Calculated properties

We ran r2SCAN meta-GGA on cubic Pd₇NaH₂ (Fm-3m) and found that its crystal density is 10.09 g/cm3, its ΔE vs. competing phases is 22 meV/atom, its cohesion energy is 3.54 eV atom⁻¹ and its density of states at the Fermi level is 1.02 per eV per atom.
We ran r2SCAN+rVV10 on hexagonal YbBC (P-6m2) and found that its crystal density is 10.80 g/cm3, its ΔE vs. competing phases is 99 meV/atom, its cohesion energy is 5.85 eV atom⁻¹ and its density of states at the Fermi level is 0.48 per eV per atom.
In experiments on PdAl (Pm-3m), the density is 7.812 g/cm³ (cubic, phase stable above 1128 K, X-ray). We ran r2SCAN meta-GGA on B2 PdAl (Pm-3m) and found that its crystal density is 7.81 g/cm3, its cohesion energy is 4.74 eV atom⁻¹ and its density of states at the Fermi level is 0.293 per eV per atom.
When hexagonal LaKF₄ (P-6) is calculated with r2SCAN meta-GGA, the crystal density is 4.55 g/cm3, the ΔE vs. competing phases is 5 meV/atom and the cohesion energy is 5.40 eV atom⁻¹.
We ran r2SCAN+rVV10 on tetragonal CuSrSeF (P4/nmm) and found that its crystal density is 5.80 g/cm3, its ΔE vs. competing phases is -23 meV/atom and its cohesion energy is 4.70 eV atom⁻¹.
When Hf2NH (P3m1) is calculated with r2SCAN meta-GGA, the crystal density is 13.01 g/cm3, the ΔE vs. competing phases is -47 meV/atom, the cohesion energy is 6.21 eV atom⁻¹ and the density of states at the Fermi level is 0.17 per eV per atom.
When CaB3O5F (P21) is calculated with r2SCAN meta-GGA, the crystal density is 2.53 g/cm3, the ΔE vs. competing phases is 97 meV/atom and the cohesion energy is 6.44 eV atom⁻¹.
In experiments on IrAsS (pyrite type, Pa-3), the density is 10.23 g/cm³ (298 K, X-ray density). We ran r2SCAN meta-GGA on orthorhombic IrAsS (Pmn2₁) and found that its crystal density is 9.78 g/cm3, its ΔE vs. competing phases is 39 meV/atom and its cohesion energy is 4.96 eV atom⁻¹.